DFT results

formula & space group & system & method & atomic RMSD from ideal lattice sites [Å] & max. principal strain vs. ideal crystal of equal volume, any cell, ±2 % points [%] \\
\hline
NiAl (nickel monoaluminide) & Pm$\bar{3}$m & Sn randomly substituted for Al, 6.1 per 100 lattice sites, or 12% of the Al sites & DFT (PBEsol) & 0.08 & 0.3 \\
Ru & P63/mmc & randomly placed Ti atoms on Ru sites, 3.1 per 100 lattice sites & DFT (PBEsol) & 0.02 & 0.1 \\